| Crystal | Space group | Method | Remark | Formation energy referenced to the Pnma phases of BaIBr and SrIBr [meV atom⁻¹] |
|---|---|---|---|---|
| BaSr3I4Br4 | Pm | rev-vdW-DF2 | doubtful: it includes the strain energy of another functional's geometry | 3.537 |
| BaSrI2Br2 | Pmn2_1 | r2SCAN+D3(BJ) | doubtful: it includes the strain energy of another functional's geometry | 5.893 |